CaCuO2 [P4/mmm] was studied in r2SCAN, where its mean density of states in a window of roughly ±0.2 eV centred on E$_{F}$ equals 0.172 states/eV per atom and its ⟨v$_{F}$⟩ equals 6.819 10⁵ m/s.